Computed values

optB88-vdW run on tetragonal PbSnZr2O6 [P4/mmm, no. 123] finished: computed band gap = 2.13 eV
DFT (PBEsol) run on tetragonal LaLuAl2O6 [I-42m, no. 121], -2% (001) biaxial strain finished: computed band gap = 3.60 eV
HSEsol run on beta-Si3N4 [P63/m], started as P63/m finished: computed band gap = 5.66 eV [lab value: Si3N4 (amorphous): band gap = 5.0 eV (stoichiometric)]
DFT (PBEsol) run on cubic barium metatitanate, at a pressure of 1.5 GPa finished: computed band gap = 1.78 eV [lab value: BaTiO3 (Pm-3m) at ambient pressure: band gap = 3.41 eV (thermal gap from high-temperature equilibrium conductivity (above 600 C), conductivity minimum vs PO2)]
revPBE run on trigonal Y2Li2MgSn [P3m1, no. 156], fixed Y2Ag2MgSn cell finished: computed band gap = 0.00 eV
PBE+D3(BJ) run on CsCl-type caesium bromide [Pm-3m, no. 221], at a pressure of 3 GPa finished: computed band gap = 4.71 eV [lab value: CsBr (CsCl type, Pm-3m) at ambient pressure: band gap = 7.3 eV (mostly low-temperature values)]
r2SCAN meta-GGA run on CoRh2O4 [Fd-3m], -1% biaxial strain in the (001) plane finished: computed band gap = 0.94 eV
HSE06@PBE run on monoclinic HfZrCl8 [P2, no. 3], applied [100]–[010] shear of +2.25% finished: computed band gap = 5.21 eV